Calculated properties

YAl3C3 (space group P63/mmc), Zn substituting for Al (3-fold site), 1 in 24 | DFT-PBEsol | substitution energy 2.25 eV
Zn8S5Te3 (space group P3m1), Cd substituting for Zn (site 6 of 8), 1 in 32 | DFT-PBEsol | substitution energy 0.22 eV
BaO3Ti (space group Amm2), As atom occupying a Ti lattice site, sublattice concentration 1/6 | MACE-MPA-0+D3(BJ) (machine-learned potential) | substitution energy 6.20 eV
CaPt7Si2Sr2 (space group C2/m), Ba atom occupying a Sr lattice site, sublattice concentration 1/6 | hybrid DFT (HSE06) | substitution energy 0.30 eV
Cr4GeC2P (space group P-6m2), As substituting for P, 1 in 4 | DFT-PBEsol (remark: doubtful) | substitution energy 0.70 eV
Ti3Ru (space group P4/mmm), Ta substituting for Ti (14-fold site), 1 in 24 | r²SCAN+SOC | substitution energy -0.07 eV
Ca3Ni2Sn4 (space group C2/m), Ga atom occupying a Sn lattice site (9-fold site), sublattice concentration 1/16 | DFT-PBEsol | substitution energy 0.01 eV
S2Se5TeZr4 (space group P3m1), O atom occupying a S lattice site (site 1 of 2), sublattice concentration 1/6 | rVV10 | substitution energy -2.13 eV